Calculated properties

[r2SCAN meta-GGA] Pt₂MnAl (I4/mmm, no. 139) (remark: has imaginary modes): frequency of the most unstable phonon mode = -40 cm-1, highest phonon frequency ω_max = 324 cm-1
[r²SCAN+rVV10] Cu₂SiTe₃ (Cc, no. 9): specific heat at constant volume at 298 K = 0.262 kJ/(kg K)
[HSE06+SOC] Ba₂VO₂F₅ (P1̄, no. 2), positive charge carriers (holes) (remark: The holes are so heavy that they may hop rather than move in bands, which the calculation assumes): Seebeck coefficient at 600 K and a carrier concentration of 1e+18 cm⁻³ = 781 μV/K, Seebeck coefficient at 600 K and a carrier concentration of 1e+19 cm⁻³ = 582 μV/K, Seebeck coefficient at 600 K and a carrier concentration of 1e+20 cm⁻³ = 384 μV/K, Seebeck coefficient at 600 K and a carrier concentration of 1e+21 cm⁻³ = 181 μV/K
[r²SCAN+U] M2-phase vanadium dioxide, V 2p3/2 XPS peak: binding energy EB (E_VBM = 0) = 515.72 eV
[r²SCAN+SOC] HgCdTeS (R3m, no. 160), positive charge carriers (holes) (remark: The undoped crystal's own electrons and holes change the coefficient by 10 μV/K or more up to 10¹⁹ per cm³ at 300 K, up to 10¹⁹ at 600 K and up to 10²⁰ at 900 K, and the second set's often at heavier doping and lower temperature too. Those values, of which some even have their sign reversed, hang on the gap, and on giving electrons and holes the same relaxation time. r2SCAN can close a real gap. HSE06 gives these bands a gap of 0.04 eV): maximum power factor per unit relaxation time (PF/τ) for Seebeck magnitudes ≥ 100 μV/K at 900 K = 14 ×10¹⁰ W/(m K² s)
[r²SCAN+SOC] C₁₂H₆N₄O₂Zn (Pc, no. 7), conduction-band electrons (remark: The electrons are so heavy that they may hop rather than move in bands, which the calculation assumes): highest power factor normalised by the relaxation time at room temperature = 7.2 ×10¹⁰ W/(m K² s), highest power factor normalised by the relaxation time at 600 K = 6.6 ×10¹⁰ W/(m K² s), highest power factor normalised by the relaxation time at 900 K = 5.5 ×10¹⁰ W/(m K² s)
[r²SCAN+rVV10] Bi2Te2S (R3m), at 300 K: lattice thermal conductivity κL in the a direction = 1.6 W m⁻¹ K⁻¹, lattice thermal conductivity along the b axis = 1.6 W m⁻¹ K⁻¹, κ_lat (c axis) = 0.57 W m⁻¹ K⁻¹
[r2SCAN meta-GGA] Li₂O₂ (lithium peroxide) (P6̄m2, no. 187) (remark: signs depend on the cell's orientation): piezoelectric stress constant (e22) = -0.74 C/m²
[r²SCAN+rVV10] Cd₄SeS₃ (Pmn2₁, no. 31): Cd phonon band center = 99 cm-1, Se phonon band center = 150 cm-1, S phonon band center = 249 cm-1
[r²SCAN+SOC] PbSe₂ (lead diselenide) (Pa3̄, no. 205), conduction-band electrons (remark: The undoped crystal's own electrons and holes change the coefficient by 10 μV/K or more up to 10¹⁹ per cm³ at 600 K and up to 10²⁰ at 900 K, and the second set's often at heavier doping and lower temperature too. Those values, of which some even have their sign reversed, hang on the gap, and on giving electrons and holes the same relaxation time. r2SCAN usually makes a gap too narrow. HSE06 gives these bands a gap of 0.32 eV): highest power factor normalised by the relaxation time at room temperature = 26 ×10¹⁰ W/(m K² s), highest power factor normalised by the relaxation time at 600 K = 39 ×10¹⁰ W/(m K² s), highest power factor normalised by the relaxation time at 900 K = 43 ×10¹⁰ W/(m K² s)
[r²SCAN+SOC] Sr₈Cu₃In₄N₅ (Immm, no. 71) (remark: The undoped crystal's own electrons and holes change the coefficient by 10 μV/K or more up to 10²⁰ per cm³ at 300 K, up to 10²⁰ at 600 K and up to 10²¹ at 900 K, and the second set's often at heavier doping and lower temperature too. Those values, of which some even have their sign reversed, hang on the overlap, and on giving electrons and holes the same relaxation time. r2SCAN can close a real gap): undoped Seebeck coefficient at room temperature = -8 μV/K, undoped Seebeck coefficient at 600 K = -2 μV/K, undoped Seebeck coefficient at 900 K = 9 μV/K
[r2SCAN meta-GGA] DyAsSe (Pnma, no. 62), evaluated at temperature T = 300 K: median mean free path of heat carriers = 19 nm, v_median of heat-carrying phonons = 2.0 km s⁻¹, median relaxation time τ of the heat carriers = 9.9 ps